* InF3(01-12) facet, reaction In* + 3 F* + CO(g) → In vacancy + InF3(CO)(g) at a top In atom (originally bonded to 6 F), simulation cell with a 1.17 nm² cross-section parallel to the surface: HSE06-D3(BJ)//r2SCAN+rVV10 (remark: not checked against measurements) overall reaction energy per atom removed 4.36 eV
* Si–O bond breaking by H3PO4(aq) in the oxide of SiGe modeled as a SiF3-OGe(OH)3 cluster, 3 extra explicit H2O, [etchant] = 1 M, associative alternative to the lowest pathway found: LC-ωPBE-D3(BJ)/SMD//B3LYP-D4 (remark: this method missed its lab check) Gibbs free energy barrier at 25 °C (largest rise from the reactants or any preceding minimum) 54.6 kJ/mol
* c-In2O3, O self-interstitial (O_{i}), total magnetic moment 1 μB for q = +1 and 0 μB for q = 0: DD-r2SCAN (remark: the host also self-traps holes; from an extrapolated curve; such barriers missed their lab check, and real ones can be far lower) hole capture barrier E_b (classical, CCD, initial charge state q = 0) 0.02 eV
* gaseous MoOF4: PBE0-D3(BJ) Mo-O internuclear separation (center-ligand) 1.636 Å, Mo-F internuclear separation (center-ligand) 1.833 Å, IAO partial charge of the central Mo atom 2.17 e, QTAIM charge on the central Mo 3.05 e
* the gas-phase reaction GeHMe3 → GeMe3 + H: PBE0-D3(BJ) enthalpy of bond dissociation at 298 K 344.9 kJ/mol, ΔS(298 K, 1 bar) for the reaction 121 J/(mol K)
* clean (110) surface of tungsten, reaction [C3H7O]* + Mo(CO)6 → [C3H7O]Mo(CO)5* + CO at a full inhibitor layer of isopropanol (bound by iPrOH → C3H7O* + ½ H2; 4.0 per nm²), less one molecule per cell,, 1.48 nm² supercell, gas pressure 10 Pa: transition-state theory on rev-vdW-DF2//r2SCAN+rVV10 (remark: not checked against measurements; from a constrained structure, not a true saddle; the top may be a constrained point on the way into the layer; with estimated vibrations) Arrhenius activation energy E_a with the adsorbed state as initial state, T = 250 °C 0.83 eV, log k (base 10, k in s⁻¹) for the surface reaction from the adsorbed state at 250 °C 5.5, base-10 logarithm of the reactive sticking coefficient, 250 °C -11.3
* solid Ti(C14H24N)(C7H7) (C14H24N has SMILES Cc1c(C(C)(C)C)[n-]c(C(C)(C)C)c1C, C7H7 has SMILES C1=CC=C[CH-]C=C1), molecular crystal, space group P212121, 4 formula units per primitive cell, hypothetical packing copied from the Zr analogue: r2SCAN+rVV10//rev-vdW-DF2 (remark: the same calculation in rev-vdW-DF2 missed its lab check on differences between like compounds) electronic sublimation energy (no vibrational corrections) 129.4 kJ/mol, estimated sublimation enthalpy ΔH_sub at 298 K (static ΔE_sub − 2RT) 124.4 kJ/mol
* pristine copper (111) substrate, Al atom (bonded to Cl, and to 3 Cu of the surface) of intact adsorbed AlCl, adsorbed at an areal density of 1.14/nm²: PBEsol ΔSCF on r2SCAN+rVV10 geometries (remark: its lab check passed, but had no case like this; its calibration, in a metal, may not carry over) Al 2p3/2 BE (vs. E_F, one-point calibration to experiment) 73.33 eV